Computed values

When the band of the Hf-O stretch of O bonded to Ge and Hf (mixed with the Ge-O stretch of O bonded to Ge and Hf; one mode per cell) at the reacting site after the step Ge-O-H* + HfCl4 → Ge-O-HfCl3* + HCl (earlier: GeCl4 binds at O-H and loses Cl as HCl, then H2O replaces the grafted group's Cl with OH, releasing HCl (three times)) on α-cristobalite SiO2(101) with 4.9 single silanols per nm² (1.6 nm² cell) is calculated with r²SCAN+rVV10 (remark: such values missed their lab check in r2SCAN+rVV10; the product may have lower forms), the wave number (harmonic) is 538 1/cm and the ν̃_harm with H replaced by ²H is 539 1/cm. When the band of the bend of OH bonded to two Hf (the 4th highest in wavenumber of 7 such; one mode per cell) at the reacting site before the step O-H* + O-Hf(OH)3* → (O)2Hf(OH)2* + H2O (earlier: HfCl4 binds at O-H and loses Cl as HCl, then H2O replaces the grafted group's Cl with OH, releasing HCl (three times)) on hydroxylated m-HfO₂(1̄11) with 2.3 terminal and 2.3 bridging OH groups per nm² (1.3 nm² cell) is calculated with DFT (PBEsol) (remark: such values missed their lab check in r2SCAN+rVV10), the wave number (harmonic) is 731 1/cm. We ran r2SCAN meta-GGA on the complex formed by Si-site vanadium and a C interstitial in 4H-silicon carbide (P6₃mc) (4H polytype, charge 0, Cs symmetry, local vibrational mode: the 2nd highest of 3, an asymmetric Si-C-V stretch) (remark: may lie within the host's longitudinal optical band) and found that its wave number within the harmonic approximation is 1012 1/cm and its harmonic wavenumber ν̃ with the defect's carbon-12 atom replaced by carbon-13 is 992 1/cm. When the band of the Mo-Cl stretch of Cl bonded to Mo (one mode per cell) at the reacting site after the step MoO2Cl2 → MoO2Cl* + Cl* on bare GaAs(110) (1.4 nm² cell) is calculated with DFT (PBEsol) (remark: the product may have lower forms), the wave number (harmonic) is 445 1/cm. We ran rev-vdW-DF2 on the band of the bend of OH bonded to two Al and Ru (the 2nd highest in wavenumber of 3 such; one mode per cell) at the reacting site after the step O-H* + RuCp2 → O-Ru(C5H5)* + CpH on hydroxylated α-Al₂O₃(0001) surface with 15.3 bridging OH groups per nm² (1.4 nm² cell) (remark: such values missed their lab check in r2SCAN+rVV10; the product may have lower forms) and found that its wave number (harmonic) is 1031 1/cm. When the band of the skeletal bend at CH bonded to two C and Pt (mixed with the skeletal bend at C bonded to three C and Pt; the lower in wavenumber of 2 such; one mode per cell) at the reacting site after the step Pt(MeCp)Me3 → Pt(MeCp)Me2* + Me* on p(2×2)-O on Ru(0001) at a quarter monolayer in hcp hollows (1.0 nm² cell) is calculated with r²SCAN+rVV10 (remark: such values missed their lab check in r2SCAN+rVV10; the product may have lower forms), the wave number (harmonic) is 305 1/cm and the ν̃_harm with H replaced by ²H is 274 1/cm. When Si on In's site next to a vacancy of In in zinc-blende InP (F-43m) (charge -1, C1 symmetry, local vibrational mode: the 7th highest of 7, in a phonon gap) is calculated with r2SCAN meta-GGA (remark: its lab check passed, but had no case like this; a nearby empty level may soften the modes too much), the wave number within the harmonic approximation is 206 1/cm and the harmonic vibrational frequency with silicon-30 substituted for the defect's silicon-28 atom is 204 1/cm. When the band of the Si-H stretch of SiH bonded to three Si (one mode per cell) at the reacting site after the step AsH3(g) → AsH2* + H* (at the two atoms of one dimer (bare Si and bare Si)) on Si₀.₇₅Ge₀.₂₅(001)-2×1 (clean) (2.4 nm² cell) is calculated with r²SCAN+rVV10 (remark: the product may have lower forms), the wave number (harmonic) is 2161 1/cm, the anharmonic vibrational frequency in the Morse approximation is 2082 1/cm and the ν̃_harm with H replaced by ²H is 1555 1/cm. When the band of the antisymmetric C-H stretch of CH3 bonded to Al and Mo (one mode per cell) at the reacting site after the step AlMe3 → AlMe2* + Me* on bare Mo(110) (1.1 nm² cell) is calculated with r²SCAN+rVV10 (remark: such values missed their lab check in r2SCAN+rVV10; the product may have lower forms), the wave number (harmonic) is 3085 1/cm, the anharmonic vibrational frequency in the Morse approximation is 2953 1/cm and the ν̃_harm with H replaced by ²H is 2284 1/cm. When the band of the bend of OH bonded to Ga and In (one mode per cell) at the reacting site after the step O-H* + O-SiMe2(NMe2)* → (O)2SiMe2* + HNMe2 (earlier: SiMe2(NMe2)2 binds at O-H and loses NMe2 as HNMe2) on amorphous InGaZnO4 with 6.9 OH per nm² (1.2 nm² cell) is calculated with rev-vdW-DF2 (remark: such values missed their lab check in r2SCAN+rVV10; one small patch, and a learned potential made the glass; the product may have lower forms), the wave number (harmonic) is 957 1/cm. We ran r²SCAN+rVV10 on the band of the Al-N stretch of NH2 bonded to Al (mixed with the motion of the slab's own bonds; rock of NH2 bonded to Al; 4 modes per cell) at the reacting site before the step N-H* + Hf(NMe2)4 → N-Hf(NMe2)3* + HNMe2 on AlN(10-10), with one NH2 on each top Al and one H on each top N (0.9 nm² cell) and found that its intensity-weighted band center in the harmonic approximation is 729 1/cm and its ν̃_harm with H replaced by ²H is 703 1/cm. When the band of the Si-O stretch of OH bonded to Si (mixed with the antisymmetric Si-N stretch of NH bonded to two Si; the lower in wavenumber of 2 such; 6 modes per cell) on β-phase Si₃N₄ (0001) surface with areal densities of 6.0 OH/nm² and 6.0 NH/nm² (1.5 nm² cell) is calculated with r²SCAN+rVV10 (remark: such values missed their lab check in r2SCAN+rVV10), the intensity-weighted band center in the harmonic approximation is 880 1/cm and the ν̃_harm with H replaced by ²H is 904 1/cm.